First-principles data

Task: estimate the HSE06 result for Ni3In2Bi in P6/mmm.
Answer: formation energy -0.12 eV atom⁻¹

Q: What does PBEsol give for Sr2PtAl in R3m (remark: without LO-TO splitting)?
A: The highest phonon wavenumber at q = 0 (without LO–TO splitting) is 305 cm-1.